First-principles data

S₄SbTl₃ (P-1) | r2SCAN+rVV10 | powder SHG coefficient 0.00 pm/V | maximum SHG coefficient d for parallel pump and harmonic polarizations 0.00 pm/V
AgBS2 (R3c) | r2SCAN | powder SHG coefficient 15.4 pm/V | maximum SHG coefficient d for parallel pump and harmonic polarizations 23.2 pm/V | Miller δ 0.224 pm/V
BiMgPSr₂ (Cmc2₁) | r2SCAN | powder SHG coefficient 13.0 pm/V | maximum SHG coefficient d for parallel pump and harmonic polarizations 19.5 pm/V | Miller δ 0.031 pm/V
GeLi₂O₄Zn (Pc) | r2SCAN | powder SHG coefficient 0.59 pm/V | maximum SHG coefficient d for parallel pump and harmonic polarizations 1.29 pm/V | Miller δ 0.064 pm/V
Ca₂In₂O₅ (Ima2) | r2SCAN | powder SHG coefficient 1.41 pm/V | maximum SHG coefficient d for parallel pump and harmonic polarizations 2.27 pm/V | Miller δ 0.057 pm/V
MgSe₂Zn (Pmc2₁) | r2SCAN | powder SHG coefficient 4.65 pm/V | maximum SHG coefficient d for parallel pump and harmonic polarizations 8.87 pm/V | Miller δ 0.065 pm/V
Ge₃O₈Si (P3₂21) | r2SCAN | powder SHG coefficient 0.87 pm/V | maximum SHG coefficient d for parallel pump and harmonic polarizations 1.26 pm/V | Miller δ 0.153 pm/V
AsCaLaTe (R3m) | r2SCAN | powder SHG coefficient 9.92 pm/V | maximum SHG coefficient d for parallel pump and harmonic polarizations 14.2 pm/V | Miller δ 0.023 pm/V